Computed values

## SiO2 on Si3N4, N atom (bonded to 3 Si at 1.68 to 1.76 Å; 3.8 Å from the defect's centre; 3.7 Å into the amorphous Si3N4 from the interface) at a Si dangling bond (backed by two N and one O) (charge -1; 0.2 Å into the amorphous Si3N4 from the interface) in a stack
r2SCAN ΔSCF on HSE06 geometries results
remark: atoms' shifts narrowly missed their lab check; one small model of the interface
core-level N 1s binding-energy shift (relative to the same atom without the defect): -0.81 eV

## elementary step cyclo[CH2CH2CH2CH2CH]* → cyclo[CH2CH2CH2CHCH]* + H* on the Ni/Si-terminated NiSi(111) surface
RPBE//rev-vdW-DF2 results
activation barrier from the adsorbed reactant: 1.47 eV

## gaseous WO(SiHCl2)Cl3
ωB97X-D3(BJ) results
dipole moment: 0.49 D

## Pd5Cu5B2 [No. 216], crystal structure from r2SCAN
r2SCAN + Boltzmann transport with a constant mean free path results
remark: not checked against measurements
transverse orbital magnetoresistance Δρ/ρ (averaged over three axes, with field times mean free path at 100 T nm): 5.1 %
transverse orbital magnetoresistance Δρ/ρ (averaged over three axes, with field times mean free path at 1000 T nm): 81 %
longitudinal orbital magnetoresistance Δρ/ρ (averaged over three axes, with field times mean free path at 100 T nm): 1.1 %
longitudinal orbital magnetoresistance Δρ/ρ (averaged over three axes, with field times mean free path at 1000 T nm): 13 %

## gaseous C2F3Br, name: bromotrifluoroethylene
ωB97M-V//ωB97X-D3(BJ) results
Br 4p share of the extra electron's orbital in the relaxed anion: 45 %
C 2p share of the extra electron's orbital in the relaxed anion: 26 %
C 2s share of the extra electron's orbital in the relaxed anion: 16 %
F 2p share of the extra electron's orbital in the relaxed anion: 7 %
share of the extra electron's orbital in the relaxed anion that lies outside the free atoms' occupied shells: 4 %
root-mean-square radius of the extra electron's orbital in the relaxed anion: 1.8 Å

## H-passivated Si(110) surface with one H bonded to each top-layer Si, band of the bend of SiH bonded to three Si (4 modes per cell) at the reacting site after the step Si-H* + SiMe3(NMe2) → Si-SiMe3* + HNMe2, in-plane cell area of 1.3 nm²
r2SCAN+rVV10 results
remark: not checked against measurements; this method's intensities are noisy on Si and Ge, and weak ones by twofold or more; the product may have lower forms
infrared intensity (per cell, field normal to the surface): 1.1 km/mol

## gas-phase reaction CH3CH2OH → CH3CHOH + H
PBE0-D3(BJ) results
remark: not checked against measurements
reaction enthalpy at 298 K: 375.9 kJ/mol
reaction entropy at 298 K and 1 bar: 126 J/(mol K)

## reaction MoCp2* + H* → Mo(Cp)* + CpH* on Si-terminated tetragonal MoSi2(112)
rev-vdW-DF2 results
remark: the surface itself rearranges; the saddle is only one stage's, and another may be higher; DFT didn't follow the whole path
Mo-C distance in the transition state (breaking bond): 2.50 Å
C-H distance in the transition state (forming bond): 1.60 Å
magnitude of the transition state's imaginary frequency (rigid slab): 701 cm-1
net Bader charge on the adsorbate in the transition state: -0.84 e
zero-point correction to the forward barrier: -0.02 eV

## pristine Ru(0001), reaction [C5H14NSi]* + HfI4 → I* + [C5H14NSi]HfI3* at a full inhibitor layer of (dimethylamino)trimethylsilane (bound by SiMe3(NMe2) → SiC5H14N* + ½ H2; 1.9 per nm²), A = 1.57 nm² per cell
r2SCAN+rVV10 results
remark: not checked against measurements; an unconfirmed saddle
transition-state energy (relative to the separated reactants): -0.01 eV
activation barrier (from the adsorbed state): 0.42 eV

## bare Ir(111), HfCl4 adsorbed, 1.02 nm² cell
r2SCAN+rVV10 results
shortest distance from the molecule's Hf to the surface's Ir: 2.54 Å
shortest distance from the molecule's Cl to the surface's Ir: 2.46 Å
elongation of the molecule's most stretched Hf-Cl bond on adsorption: 9 %
net Bader charge of the adsorbed molecule: 0.00 e

## a-SiO2 with OH coverage of 4.1 nm⁻², F atom (in a molecule with no bond to the surface; bonded to C; one of 3 alike) of intact adsorbed CF3COOH, areal coverage of 0.69 per square nanometer
r2SCAN on r2SCAN+rVV10 geometries results
remark: one small patch, and a learned potential made the glass; the surface is metastable, as it has a lower form
Bader charge of F (ground state): -0.66 e
Bader charge of F (with the core hole, counting its charge): 0.08 e
adsorbate's gain of Bader electrons with the core hole (which overstates the charge transfer): 0.05
range of the initial-state F 1s shifts over the like atoms (highest less lowest): 0.05 eV

## bare TiN(100), reaction Ru(EtCp)(dmpd) → Ru(EtCp)* + dmpd* (Ru(EtCp)(dmpd) = (2,4-dimethylpentadienyl)(ethylcyclopentadienyl)ruthenium) at a full inhibitor layer of bis(dimethylamino)dimethylsilane (bound by SiMe2(NMe2)2 → SiC4H12N* + C2H6N*; 1.1 per nm²), less one molecule per cell,, 1.78 nm² cell, gas at 10 Pa
transition-state theory on r2SCAN+rVV10 results
remark: not checked against measurements; from a constrained structure, not a true saddle; its electronic state is in doubt; with estimated vibrations
Arrhenius activation energy of the reaction from the adsorbed state (250 °C): 2.40 eV
log10 of the prefactor of the reaction from the adsorbed state in s⁻¹ (250 °C): 13.6
log10 of the rate constant of the reaction from the adsorbed state in s⁻¹ (250 °C): -9.6